Simulation summary

In-Ga-Zn oxide (amorphous, 2:1:3 metal atomic ratio), O atom (bonded to 2 In and 1 Zn at 1.93 to 2.07 Å), defect-free, quenched sample 5; HSE06 on r2SCAN geometries (remark: such values missed their lab check; a learned potential made the glass); quadrupole coupling C_Q of ¹⁷O: 5.57 MHz
a-InZnO (In:Zn = 1:5), O atom (bonded to 2 In and 3 Zn; 3.89 Å from the defect) at interstitial H (charge +1; as a hydroxyl; nearest metals Zn at 2.3 Å, Zn at 2.4 Å, Zn at 2.5 Å, Zn at 2.6 Å and Zn at 3.1 Å); r2SCAN (remark: such values missed their lab check; a learned potential made the glass); quadrupole coupling C_Q of ¹⁷O: -1.00 MHz; field-gradient asymmetry η: 0.65
a-GaZnO (Ga:Zn = 1:2), O atom (bonded to 3 Zn at 1.90 to 1.91 Å), defect-free, quenched sample 3; HSE06 on r2SCAN geometries (remark: such values missed their lab check; a learned potential made the glass); quadrupole coupling C_Q of ¹⁷O: 4.29 MHz
amorphous In-Ga-Zn oxide (In:Ga:Zn = 1:2:1), O atom (bonded to 1 In and 2 Ga; 3.49 Å from the defect) at an O vacancy (charge 0; the missing O was bonded to 1 In, 1 Ga and 1 Zn; nearest metals Ga at 1.7 Å, Zn at 1.7 Å, In at 2.9 Å, Ga at 3.1 Å and Ga at 3.2 Å); LAK on r2SCAN geometries (remark: such values missed their lab check; a learned potential made the glass; includes a lasting rearrangement of the glass; the sign means little, as η is near 1); quadrupole coupling C_Q of ¹⁷O: -3.71 MHz